Calculated properties

Task: estimate the DFT (LDA) result for CsLiCu2Br4 (cesium lithium copper bromide) [I222, No. 23] (remark: doubtful: it includes the strain energy of another functional's geometry).
Answer: ΔE_f -1.14 eV atom⁻¹

Task: estimate the r²SCAN+rVV10 result for Mo3S3Se2Te [P3m1, No. 156] (remark: doubtful: it includes the strain energy of another functional's geometry).
Answer: ΔE_f -0.79 eV atom⁻¹

Q: What does DFT-r2SCAN give for Mg2Zn3Te5 [I4/mmm]?
A: The ΔE_f is -0.51 eV atom⁻¹.

Q: What does DFT-HSE06 give for Na2AlH5 (sodium aluminum hydride) [P4/mmm, No. 123]?
A: The ΔE_f is -0.17 eV atom⁻¹.

Q: What does TM give for Cs2NaGaBr6 [Fm-3m]?
A: The ΔE_f is -1.60 eV atom⁻¹.

Q: What does DFT-PBEsol give for Y2PtN2 (yttrium platinum nitride) [I4/mmm, No. 139]?
A: The ΔE_f is -1.54 eV atom⁻¹.

Q: What does DFT-PBEsol give for P2O2Te [I4/mmm, No. 139]?
A: The ΔE_f is -0.28 eV atom⁻¹.

Q: What does DFT-r2SCAN give for AlNi3Pt4 [I4/mmm]?
A: The ΔE_f is -0.42 eV atom⁻¹.

Q: What does r²SCAN+rVV10+SOC give for CaPdAu [Imma]?
A: The ΔE_f is -0.75 eV atom⁻¹.

Task: estimate the optPBE-vdW result for intermetallic Pt10CuNi [Imm2, No. 44] (remark: doubtful).
Answer: ΔE_f 0.02 eV atom⁻¹

Q: What does DFT-r2SCAN give for CsTlCaBrI3 [Imm2, No. 44]?
A: The ΔE_f is -1.72 eV atom⁻¹.

Q: What does DFT-PBEsol give for Hf3VN4 (hafnium vanadium nitride) [Pmm2, No. 25]?
A: The ΔE_f is -1.60 eV atom⁻¹.

Q: What does MACE-MPA-0+D3(BJ) (machine-learned potential) give for Bi2S2Se [R3m, No. 160]?
A: The ΔE_f is -0.48 eV atom⁻¹.

Q: What does DFT-r2SCAN give for TiNbMoSi (titanium niobium molybdenum silicide) [P4mm, No. 99]?
A: The ΔE_f is -0.40 eV atom⁻¹.

Task: estimate the r²SCAN+rVV10 result for intermetallic Ba2CoGa [R3m, No. 160].
Answer: ΔE_f 0.00 eV atom⁻¹

Task: estimate the DFT-HSE06 result for LaCu2SnGe (lanthanum copper tin germanide) [I4mm, No. 107].
Answer: ΔE_f -0.57 eV atom⁻¹

Task: estimate the PET-MAD-S 1.6 (machine-learned potential) result for RbAgTe (rubidium silver telluride) [P-6m2, No. 187].
Answer: ΔE_f -0.78 eV atom⁻¹

Task: estimate the MACE-MPA-0 (machine-learned potential) result for intermetallic Fe3PbSn2 [P6/mmm, No. 191] (remark: not the ground state).
Answer: ΔE_f 0.12 eV atom⁻¹

Task: estimate the PET-MAD-S 1.6 (machine-learned potential) result for intermetallic NbPd2 [Immm, No. 71].
Answer: ΔE_f -0.44 eV atom⁻¹

Task: estimate the DFT-PBEsol result for FePt3B2 (iron platinum boride) [Fmm2, No. 42].
Answer: ΔE_f -0.03 eV atom⁻¹

Q: What does r²SCAN+SOC give for La3LuS4 (lanthanum lutetium sulfide) [Cmmm, No. 65]?
A: The ΔE_f is -2.35 eV atom⁻¹.

Task: estimate the DFT (LDA) result for intermetallic Ti2MoNi [Fm-3m, No. 225].
Answer: ΔE_f -0.32 eV atom⁻¹

Q: What does r²SCAN+rVV10 give for B6P2AsSb3 [P3m1, No. 156]?
A: The ΔE_f is 0.11 eV atom⁻¹.

Task: estimate the DFT-r2SCAN result for LaPd4Ag2 [I4/mmm].
Answer: ΔE_f -0.47 eV atom⁻¹